gallium vanadate [R3c] by a learned potential, harmonic, on a structure that the potential relaxed and DFT didn't → lowest optical phonon at Γ (negative if imaginary) by a learned potential 32 cm⁻¹, highest phonon at Γ without the LO shift by a learned potential 1053 cm⁻¹, lowest phonon among the waves that double the cell (negative if imaginary) by a learned potential 34 cm⁻¹, most imaginary phonon (negative, or 0 if there is none) by a learned potential 0 cm⁻¹, top of the phonon spectrum by a learned potential 1073 cm⁻¹, mean phonon frequency by a learned potential 410 cm⁻¹